Computed values

Q: What does r²SCAN give for a neutral vacant W site in HfWRuC (P-6m2, hexagonal) (32-atom supercell, elemental reference states)?
A: The formation energy is 3.5 eV.

Task: estimate the PET-MAD-S 1.6 (machine-learned potential) result for a neutral vacant Si site (next to 5 Si, 2 Ti, 2 W and 1 Zr) in ZrTiW2Si8 (C222, orthorhombic) (24-atom supercell, elemental reference states).
Answer: formation energy 1.2 eV